Simulation summary

With PBEsol ΔSCF on r2SCAN+rVV10 geometries, we obtain for a surface Al atom (bonded to F and 3 N; 1.7 Å below the adsorbate-free surface's top heavy atom) beside intact adsorbed HBr on partially F-terminated AlN(0001) (three F to every four top Al atoms) (at a coverage of 1.00/nm²) (remark: its lab check passed, but had no case like this; the slab has an unscreened polarization field; the slab's own field lowers the top's lines by roughly 0.55 eV against the substrate's; at best metastable, as a reacted form is lower; a bond of the surface opens) an Al 2p3/2 BE shift from the substrate signal of -0.33 eV.

Calculations on an Al atom (in C4H10Al; bonded to 2 C, and to 2 O of the surface) of reacted AlEt3 (split into C4H10Al (on Cu and O) and C2H5O (with O from the slab, with no bond to the surface)) on bare Cu2O(111) (coverage 0.81 per nm²) with HSE06 ΔSCF on r2SCAN+rVV10 geometries (remark: not checked against measurements; another termination may be more stable; the surface is metastable, as it has a lower form; other products may be lower) yield a binding-energy shift of the Al 2p3/2 photoelectron peak relative to the Al site with 3 Al–C bonds in the gas-phase AlEt3 precursor of -0.53 eV.

With r2SCAN ΔSCF on r2SCAN+rVV10 geometries, we obtain for a surface Al atom (bonded to 4 O; 3.0 Å below the adsorbate-free surface's top heavy atom) beside reacted Zr(NEtMe)4 (turned into C12H33N4Zr (with H from the slab, on O)) on amorphous Al2O3 bearing 7.2 OH groups per square nanometer (at a coverage of 0.45/nm²) (remark: its lab check passed, but had no case like this; one small patch, and a learned potential made the glass; the surface is metastable, as it has a lower form; other products may be lower) an Al 2p3/2 BE shift from the substrate signal of 0.09 eV, an initial-state contribution to the Al 2p3/2 core-level shift relative to the substrate peak of -0.02 eV and a ΔBE_final(Al 2p3/2) vs. substrate peak of 0.11 eV.

With PBEsol ΔSCF on r2SCAN+rVV10 geometries, we obtain for an Al atom (in C4H10Al; bonded to 2 C, and to 2 O of the surface) of reacted AlEt3 (split into C4H10Al (on Ga and O) and C2H5 (on Ga)) on bare β-Ga2O3(010) (coverage 0.73 per nm²) (remark: not checked against measurements; the surface is metastable, as it has a lower form; other products may be lower) a binding-energy shift of the Al 2p3/2 photoelectron peak relative to the Al site with 3 Al–C bonds in the gas-phase AlEt3 precursor of 0.87 eV.

With RPBE ΔSCF on r2SCAN+rVV10 geometries, we obtain for an Al atom (bonded to 9 Cu of the surface) of the adsorbed product of the step AlMe* → Al* + Me* (earlier: AlMe3 monomer dissociates at its bond to Me, then the fragment gives Me to the face) on clean (111) surface of copper (at a coverage of 1.14/nm²) (remark: not checked against measurements; the product may have lower forms) a core-level Al 2p3/2 binding-energy shift (relative to Al bonded to 3 C in gaseous AlMe3, after adding the adsorbate-free surface's work function) of -2.23 eV.

With r2SCAN ΔSCF on r2SCAN+rVV10 geometries, we obtain for an Al atom (in C2H6Al; bonded to 2 C, and to 2 Ge of the surface) of the adsorbed product of the step AlMe3 → AlMe2* + Me* on unpassivated germanium (100) in the p(2×2) tilted-dimer structure (at a coverage of 0.78/nm²) (remark: not checked against measurements; the product may have lower forms) an Al 2p3/2 chemical shift referenced to Al bonded to 3 C in trimethylaluminum (TMA) vapor of -2.08 eV, an initial-state contribution to the Al 2p3/2 core-level binding-energy shift relative to Al bonded to 3 C in gaseous AlMe3 of 0.71 eV and a core-hole screening contribution to the Al 2p3/2 BE shift, referenced to Al bonded to 3 C in gaseous Al(CH3)3 of -2.79 eV.